{"formula": "Sb4Se3Te3", "sg": "Cm", "case": "sheet, 1 layer", "xc": "r2SCAN+D3(BJ)", "remark": "doubtful", "electron affinity (EA) [eV]": 4.5}